At the HSE06 ΔSCF on r2SCAN+rVV10 geometries level, an F atom (bonded to Hf of the surface) of intact adsorbed ClF3 on amorphous HfO2 with a surface fluorine density of 6.7 nm⁻² (coverage 0.84 per nm²) (remark: not checked against measurements; one small patch, and a learned potential made the glass; the surface is metastable, as it has a lower form; partly dissociated, with a bond stretched by over 18%; at best metastable, as a reacted form is lower) shows a F 1s XPS chemical shift with respect to the F atom of gas-phase ClF3 that is bound to Cl and lies 1.71 Å from its non-hydrogen neighbour of -2.69 eV.
At the PBEsol ΔSCF on r2SCAN+rVV10 geometries level, an F atom (bonded to C; F-C 1.35 Å) of intact adsorbed hexafluorobutadiene on amorphous Al2O3 with a surface fluorine density of 7.2 nm⁻² (coverage 0.90 per nm²) (remark: not checked against measurements; one small patch, and a learned potential made the glass; the surface is metastable, as it has a lower form) shows a F 1s XPS chemical shift with respect to the F atom of gas-phase C4F6 that is bound to C and lies 1.35 Å from its non-hydrogen neighbour of 0.11 eV.
At the HSE06 ΔSCF on r2SCAN+rVV10 geometries level, an F atom (in F2Si; bonded to Si; one of 2 alike) of reacted SiF2 (turned into ClF2Si (with Cl from the slab, on Si)) on Si(100)-(2×1) with two Cl atoms per dimer, one at each end (coverage 0.85 per nm²) (remark: not checked against measurements; other products may be lower) shows a F 1s core-electron binding energy shift (ΔCEBE) relative to F bound to Si in an isolated SiF2 molecule of -1.42 eV.
According to HSE06 ΔSCF on r2SCAN geometries, the F_O-Sr_La associate in hexagonal La2O3 in P-3m1 (charge 0, on the O site with 6 La at 2.73 Å, atom: F with 5 La at 2.78 to 2.83 Å, 1 Sr at 2.80 Å and 6 O at 3.06 to 3.15 Å, part of the defect) (remark: such values missed their lab check, which had only other elements) has a F 1s XPS chemical shift vs. F on the O site (q = +1) of -0.17 eV.